RPBE//rev-vdW-DF2 run on carbon adatom on CH3C-precovered rhodium (111) (5.0 × 10¹⁴ CH3C per cm²), 1.01 nm² cell (remark: the same calculation in rev-vdW-DF2 missed its lab check on clean surfaces) finished: formation energy ΔEf with respect to gaseous CH4 and H2 = 1.96 eV, E_ads − E_ads(clean surface), positive if weaker = 0.20 eV
ωB97M-V//PBE0-D3(BJ) run on gaseous Pd(iPr-fmd)2, iPr-fmd: N,N'-diisopropylformamidinato finished: ground-state spin multiplicity (2S+1) = 1
LAK run on beta-LiAl [Fd-3m] (remark: not checked against measurements) finished: ρ₀λ product (constant mean free path approximation) = 53.6 ×10⁻¹⁶ Ω m²
r²SCAN run on polar orthorhombic (Pca21) ZrO2, (111) film at 0% biaxial strain, single domain, axis 1 the long one and 3 along the polarization as counted from fluorite (remark: not checked against measurements) finished: piezoelectric strain coefficient d33,f of a clamped thin film, normal to the film plane = -2.54 pm/V
HSE run on beta-Si3N4 [P63/m, no. 176], Ta_i defect, charge 0, spin 1/2, about S6 symmetry, nucleus: Si with 4 N at 1.73 to 1.75 Å, 3.48 Å from the atom with the most spin, mean of 6 alike (remark: the isotropic part lacks core polarization) finished: smallest-magnitude principal value of the ²⁹Si hyperfine tensor = 0.10 MHz, ²⁹Si principal hyperfine coupling constant (intermediate in magnitude) = -0.40 MHz, largest-magnitude principal component of A(²⁹Si) = -1.22 MHz
LDA + Kubo-Greenwood on PBEsol geometries run on titanium silicide TiSi [Pnma, no. 62], chemical (antisite) disorder, long-range order parameter 0.75, where 1 is ordered and 0 random, atoms at rest, averaged over directions (remark: not checked against measurements; may be somewhat high, as the method gives the perfect crystal a resistivity too; the host has few or slow carriers, so it may be off severalfold; run without spin, though such a defect may be magnetic; the lattice partly rebuilt itself on relaxing; a cell changed shape, which a film might not allow) finished: residual resistivity ρ0 = 185 μΩ-cm
r²SCAN run on V_O near the a-Al2O3/a-InGa3Zn2O8 interface, 1.7 Å into the amorphous InGa3Zn2O8 from interface 2, total charge 0, reaction: the O vacancy + H2 → 2 H on its cations (remark: one path at one site in one model; more than one step, with one saddle converged; only H's modes are counted; not checked against measurements) finished: ΔZPE of the forward barrier for H = -0.110 eV, zero-point vibrational energy (ZPVE) correction to the forward barrier height, deuterium case = -0.078 eV, ΔE_ZPE,rev (H) = -0.100 eV, ZPE(transition state) − ZPE(final state) for deuterium = -0.071 eV, ZPE(final state) − ZPE(initial state), H isotope = -0.009 eV, zero-point energy correction to the reaction energy, with deuterium = -0.007 eV
GGA-PBEsol run on Cu [Fm-3m], step along [010] on the (100) surface, unreconstructed, one layer high, from the vicinal (401) surface with terraces 7.1 Å wide finished: decrease in step formation energy per step period upon structural relaxation = 53 meV, broken-bond count per step-edge repeat length (terrace contribution subtracted, neighbour cut-off 3.03 Å) = 2, periodicity L along the step direction = 3.57 Å, step height = 1.78 Å
HSE run on 2H-MoSe2 [P63/mmc, no. 194], H_i defect (remark: not checked against measurements) finished: spectral width of the emission at T = 300 K (h⁺ capture, initial q = 0) = 0.36 eV
DFT-LDA run on zinc blende GaN with Y on 41.7% of the cation sites, stress-free, one quasi-random Ga28Y20N48 cell (remark: not checked against measurements) finished: relative energy with respect to the wurtzite phase = 78.8 meV per formula unit
ωB97M-V//PBE0-D3(BJ) run on gaseous TiEt3 finished: ground-state spin multiplicity (2S+1) = 2
rev-vdW-DF2 run on CCHCHC(C)CCHO(ads) → CCHCHC(C)C(ads) + HCO(ads) on Ru(0001) (remark: this method missed its lab check) finished: ETS − EIS, with the adsorbed reactant as initial state = 0.78 eV
GGA-PBEsol run on polar orthorhombic Hf0.5Zr0.5O2 (space group 29) with a cation-site Ti fraction of 6.25%, (001) film at +3% biaxial strain, one quasi-random Hf15Zr15Ti2O64 cell, single domain, axis 1 the long one and 3 along the polarization as counted from fluorite (remark: not checked against measurements) finished: piezoelectric strain coefficient d33,f of a clamped thin film, normal to the film plane = -11.24 pm/V
HSE06-D3(BJ)//r²SCAN+rVV10 run on amorphous HfO2 with 6.7 OH per nm², dimethylbis(methylcyclopentadienyl)hafnium adsorbed on a full inhibitor layer of aniline (bound by aniline + OH* → C6H6N* + H2O; 4.2 per nm²), 1.19 nm² cell (remark: not checked against measurements; crowded by its periodic images; one patch of a glass that a learned potential made) finished: ΔE_ads for the molecularly adsorbed state (negative = stable) = -0.79 eV
ωB97M-V//ωB97X-D3(BJ) run on the gas-phase ion-pair formation e⁻ + MoEtCl → MoCl⁻ + C2H5⁺ + e⁻ (remark: not checked against measurements; a ground state's spin is unsure) finished: thermochemical onset at 0 K = 9.34 eV
transition-state theory on ωB97M-V//r²SCAN+rVV10 run on amorphous Al2O3 with a surface F density of 7.2 nm⁻², reaction SiMe3(NMe2) → SiMe3* + NMe2* (SiMe3(NMe2) = (dimethylamino)trimethylsilane), 1.11 nm² cell, gas at 10 Pa (remark: r2SCAN+rVV10 missed its lab check on sticking probabilities; one patch of a glass that a learned potential made; the slab has a lower form; with estimated vibrations) finished: log10 of the first-order rate constant for reaction of the adsorbed species, in s⁻¹, at 250 °C = -7.0
r²SCAN on r²SCAN+rVV10 geometries run on OH-terminated amorphous SiO2 (4.1 OH nm⁻²), C atom (in C12H33HfN4; bonded to 3 H and N; C-N 1.48 Å) of reacted Hf(NEtMe)4 (turned into C12H33HfN4 (with H from the slab, on O)), coverage 0.69 per nm² (remark: one small patch, and a learned potential made the glass; the surface is metastable, as it has a lower form; other products may be lower) finished: ground-state QTAIM charge of C = 0.32 e, final-state Bader charge of C, including the core-hole charge = -0.79 e, screening electrons gained by the adsorbate with the core hole (Bader count, which overstates charge transfer) = 0.04
PBE0-D3(BJ)//ωB97X-D3(BJ) run on dissociative ionization of gaseous SiHF2Br into SiHF2 + Br⁺ + 2 e⁻ by electron impact (remark: not checked against measurements) finished: thermochemical onset at 0 K = 15.89 eV
PBEsol + Landauer transport run on substitutional Mn on the Mo site at the (112)[1-10] symmetric tilt grain boundary of C11b MoSi2, 1.22 solute atoms per nm² (remark: the same calculation in r2SCAN missed its lab check on pure metals' clean boundaries; the functionals differ widely on the added resistance; what a magnetic solute adds depends strongly on the functional; the functionals differ on the solute's moment; may not be converged; sensitive to the cell, as the crystal has few channels; its magnetic state is unsure) finished: RA_↑ = 29.6 fΩ m², spin-down channel area-specific resistance = 29.6 fΩ m²
HSE06 on r²SCAN geometries run on R3m-phase InGaZnO4 doped on the Zn site at Ca/(Ca + Zn) = 25 at.% (3.1×10²¹ Ca atoms/cm³), crystal with Ga and Zn in separate layers, periodic array of neutral dopants, at the undoped r2SCAN lattice, no spin-orbit coupling (remark: not checked against measurements) finished: host-core-aligned shift of the valence band maximum (VBM) with doping = -0.233 eV, unfolded spectral weight of the valence band maximum = 69 %, Ca-projected weight of the valence-band edge = 1.3 %, change in CBM energy due to doping, with the host atom cores as reference = 0.147 eV, conduction-band-edge spectral weight after doping = 94 %, calcium character of the conduction band edge = 0.8 %
HSE run on anatase (TiO2), Fe_Ti defect finished: nearest-neighbor Fe-O distance (charge state +2) = 1.79 Å, Δr(Fe) from the lattice site, q = +2 = 0.11 Å, nearest-neighbor Fe-O distance (charge state +1) = 1.84 Å, Δr(Fe) from the lattice site, q = +1 = 0.00 Å, nearest-neighbor Fe-O distance (charge state 0) = 1.83 Å, Δr(Fe) from the lattice site, q = 0 = 0.00 Å
ωB97M-V//ωB97X-D3(BJ) run on the gas-phase dissociative electron attachment e⁻ + TiOF → TiF⁻ + O (remark: not checked against measurements) finished: thermochemical onset at 0 K = 5.74 eV
ωB97M-V//ωB97X-D3(BJ) run on gas-phase dissociative ionization e⁻ + IrMe(CO)3 → IrMe(CO)2 + CO⁺ + 2 e⁻ (remark: not checked against measurements) finished: thermochemical onset at 0 K = 16.03 eV
ωB97M-V/SMD//B3LYP-D4 run on the second transition state in the aqueous cleavage of the Si-Si bond of Si(SiH3)(OH)2-SiH3 (a cluster model of silicon) by OH⁻, 3 further explicit waters, etchant at 1 mol/L, associative path; at this point: Si-Si breaks finished: WBI of the Si–Si bond to the leaving group = 0.61, net atomic charge of the silicon centre from intrinsic atomic orbitals = 1.29 e, partial charge on the leaving silicon from intrinsic atomic orbital analysis = 0.00 e
scalar-relativistic r²SCAN run on potassium–gallium neutral-atom pair in isolation, lowest electronic state found finished: highest occupied molecular orbital (HOMO) energy at r = 0.5 Å = -3.53 eV, highest occupied molecular orbital (HOMO) energy at r = 0.6 Å = -3.60 eV, highest occupied molecular orbital (HOMO) energy at r = 0.7 Å = -3.39 eV, highest occupied molecular orbital (HOMO) energy at r = 0.8 Å = -3.37 eV, highest occupied molecular orbital (HOMO) energy at r = 0.9 Å = -3.37 eV, highest occupied molecular orbital (HOMO) energy at r = 1 Å = -3.36 eV
GGA-PBEsol run on otherwise H-covered Ge(110), band of the Si-H stretch of SiH2 bonded to Ge and Si (2 modes per cell) at the reacting site after the step Si2H6(g) → Si2H5* + H* (at two bonded surface atoms (bare Ge and bare Ge)), 1.4 nm² cell (remark: the product may have lower forms) finished: d_avg of the bonds involved in the stretching mode = 1.506 Å
CCSD(T) with measured sublimation enthalpies and rev-vdW-DF2's formation energy of the solid run on reaction Ru(tmm)(CO)3(g) + SiH4(g) → RuSi(s) + 2 C2H4(g) + 3 CO(g) + H2(g), tmm: trimethylenemethane finished: reaction enthalpy ΔH at T = 298 K = 0.20 eV
PBE0-D3(BJ) run on gaseous RuCl4 (remark: a ground state's spin is unsure) finished: molecular dipole moment = 0.00 D, energy of the highest occupied molecular orbital (HOMO) = -7.86 eV, computed E_LUMO − E_HOMO = 3.41 eV, zero-point vibration energy = 13.1 kJ mol⁻¹, standard absolute entropy, 298 K = 363 J/(mol K)
PBEsol on HSE06 geometries run on 4H-SiC [P63mc, no. 186], V_C–Si_C complex, 4H polytype, charge +1, spin 1/2, on the quasi-cubic site of C and the quasi-cubic site of C, about C1 symmetry, nucleus: Si with 4 Si at 2.16 to 2.21 Å, part of the defect, 3.5 Å from the atom with the most spin (remark: the isotropic part lacks core polarization) finished: ²⁹Si isotropic hyperfine coupling constant = -4.88 MHz, ²⁹Si anisotropic HFCC A_aniso (A∥ = A_iso + 2A_aniso) = -5.42 MHz
HSE06 on r²SCAN geometries run on a-InGaZnO (In:Ga:Zn = 3:1:2), Zn atom (bonded to 4 O; to 5 O without the defect; 3.26 Å from the defect) at interstitial H (charge -1; as a hydroxyl; nearest metals In at 2.7 Å, In at 2.8 Å, In at 2.8 Å, Ga at 2.9 Å and Zn at 3.3 Å) (remark: such values missed their lab check; a learned potential made the glass; it may ionize in a larger cell; metals trap two of the electrons, and in HSE06 such forms are almost never as stable as charge +1) finished: electric quadrupole interaction constant C_Q(⁶⁷Zn) = 18.6 MHz
r²SCAN-D4/SMD//B3LYP-D4 run on HF + SiF3(SiH3) reaction yielding SiF4 + SiH4 in water, undissociated molecules at 1 mol/L in pure water, no explicit solvent (remark: checked against only a few measurements; the continuum hydrates HF too weakly) finished: free-energy change ΔG from reactants to products at 25 °C = -132.9 kJ mol⁻¹
DD-PBE0 + transition-state theory with r²SCAN prefactors run on interstitial hydrogen in amorphous indium gallium zinc oxide (In:Ga:Zn = 1:3:2), 168-atom sample no. 7 (remark: a learned potential made the glass; the activation energy is too high, to judge by measurements) finished: log10 diffusion coefficient (cm²/s) of the defect with charge +1 at T = 100 °C = -16.3, log10 diffusion coefficient (cm²/s) of the defect with charge +1 at T = 200 °C = -13.2, log10 diffusion coefficient (cm²/s) of the defect with charge +1 at T = 300 °C = -11.3, log10 diffusion coefficient (cm²/s) of the defect with charge +1 at T = 400 °C = -9.9